{"compound": "chalcopyrite magnesium germanium arsenide (100) deposited on monoclinic V2Se9 (110)", "method": "r²SCAN+rVV10 with HSE06 band edges", "band offset VBM(MgGeAs2) − VBM(V2Se9) [eV]": 0.191, "band offset CBM(MgGeAs2) − CBM(V2Se9) [eV]": 0.170}
{"compound": "cubic cadmium selenide (110) deposited on orthorhombic tantalum(V) nitride (001)", "method": "r²SCAN+rVV10 with HSE06 band edges", "band offset VBM(CdSe) − VBM(Ta3N5) [eV]": -0.0553, "band offset CBM(CdSe) − CBM(Ta3N5) [eV]": -0.900}
{"compound": "P42/mnm GeO2(100) on Fd-3m Ge(100)", "method": "r²SCAN+rVV10", "shortest nearest-neighbor distance across the interface [Å]": 1.89, "interface dipole [eV]": 1.79}
{"compound": "Fm-3m Ir(111) on P63/mmc Ru(0001)", "method": "r²SCAN+rVV10", "work of separation [J/m²]": 6.30, "shortest nearest-neighbor distance across the interface [Å]": 2.66, "ΔΦ (Ir relative to Ru) [eV]": 0.502}
{"compound": "rhombohedral RbLuS2 (0001)/tetragonal copper gallium diselenide (101) interface", "method": "r²SCAN+rVV10", "work of separation [J/m²]": 0.276, "shortest nearest-neighbor distance across the interface [Å]": 3.38, "interface dipole [eV]": -2.59}
{"compound": "I4/mmm Sr3Ti2O7(001) on Pnma Sb2Se3(100)", "method": "r²SCAN+rVV10 with HSE06 band edges", "band offset VBM(Sr3Ti2O7) − VBM(Sb2Se3) [eV]": 0.101, "band offset CBM(Sr3Ti2O7) − CBM(Sb2Se3) [eV]": 2.21}
{"compound": "hexagonal BaAgP (10-10)/cubic indium phosphide (110) interface", "method": "r²SCAN+rVV10", "work of separation [J/m²]": 0.733, "shortest nearest-neighbor distance across the interface [Å]": 2.31, "interface dipole [eV]": -0.692}
{"compound": "GdGaO3", "space_group": "Pnma", "method": "PBE0", "net spin moment [μB/atom]": 0.00}
{"compound": "In0.0625Al0.9375As0.5625Sb0.4375/In0.25Al0.75As0.5Sb0.5 heterojunction, (001) orientation, at the in-plane lattice constant of InP", "method": "HSE06 + SOC", "band offset CBM(In0.25Al0.75As0.5Sb0.5) − CBM(In0.0625Al0.9375As0.5625Sb0.4375) [eV]": 0.0661, "band offset VBM(In0.0625Al0.9375As0.5625Sb0.4375) − VBM(In0.25Al0.75As0.5Sb0.5) [eV]": -0.155, "theoretical energy gap of In0.0625Al0.9375As0.5625Sb0.4375 [eV]": 1.53, "theoretical energy gap of In0.25Al0.75As0.5Sb0.5 [eV]": 1.44}
{"compound": "orthorhombic tantalum(V) nitride (110) deposited on zircon-type zirconium silicate (110)", "method": "r²SCAN+rVV10 with HSE06 band edges", "band offset VBM(Ta3N5) − VBM(ZrSiO4) [eV]": 2.87, "band offset CBM(Ta3N5) − CBM(ZrSiO4) [eV]": -1.38}
{"compound": "rhombohedral rhodium trifluoride (01-12) deposited on monoclinic niobium pentoxide (100)", "method": "r²SCAN+rVV10 with HSE06 band edges", "band offset VBM(RhF3) − VBM(Nb2O5) [eV]": 0.767, "band offset CBM(RhF3) − CBM(Nb2O5) [eV]": -0.137}
{"compound": "LaLu0.25Sc0.75O3/lanthanum scandate heterojunction, (001) orientation, at the in-plane lattice constant of BaSnO3", "method": "a dielectric-dependent hybrid + SOC", "band offset VBM(LaSc0.75Lu0.25O3) − VBM(LaScO3) [eV]": 0.190, "theoretical energy gap of LaLu0.25Sc0.75O3 [eV]": 6.00, "theoretical energy gap of LaScO3 [eV]": 6.04}